Calculations on V3YNaO8 in P3m1 with r²SCAN yield a largest atomic spin magnetic moment of 1.030 μB.